Computed values

Sr2As2O2TeSe2 (C2/m) | GGA-PBEsol (remark: doubtful) | electron effective mass: 0.25 m_e
LuScS2BrCl (Pmm2) | r²SCAN | electron effective mass: 1.53 m_e
monoclinic TaBiSrBaO₆ (Cm) | HLE17 | electron effective mass: 0.77 m_e
tetragonal Cu₂BeCl₄ (I4̄2m) | BEEF-vdW | electron effective mass: 0.39 m_e
monoclinic ordered ZnYCuAs₁.₅P₀.₅ (Cm) | HISS (remark: doubtful) | electron effective mass: 0.37 m_e
Lu3Si2N3O4 (I-4m2) | r²SCAN+D3(BJ)-ATM | electron effective mass: 0.44 m_e
AgScPbO4 (I-4) | HSE06 | electron effective mass: 0.65 m_e
rhombohedral AuGeP (R3m) | LDA | electron effective mass: 0.15 m_e